DFT results

SiH3Cl adsorbed on Si-terminated PtSi(011) (axes b < a < c) precovered with 3.8 CH3 per nm² (1.58 nm² cell) was studied in optB88-vdW//rev-vdW-DF2 (remark: the same calculation in rev-vdW-DF2 missed its lab check on clean surfaces), where its ΔE_ads (negative for stable adsorption) equals -0.46 eV and its change in adsorbate binding energy from the clean surface (positive = weakened, negative = strengthened) equals -0.06 eV.